Simulation summary

We ran r2SCAN meta-GGA on B(i) migration in zirconium (Zr) (space group P63/mmc) (at the energy maximum along the (001) in-plane migration path, B 6-fold coordinated by Zr) and found that its d_min(B-Zr) is 2.27 Å, its distance from B to the nearest ideal Zr lattice site is 1.59 Å and its boron hopping distance is 3.24 Å.